Calculated properties

At the PBEsol, with HSE06's band energies level, zinc-blende ZnTe shows an ambipolar mobility of 269 cm²/(V s).

At the PBEsol, with HSE06's band energies level, Ba2SnSe2S2 (space group #40) shows an ambipolar mobility of 20 cm²/(V s).

At the PBEsol, with HSE06's band energies level, Al5As3Se3 (space group Pmm2) shows an ambipolar mobility of 17 cm²/(V s).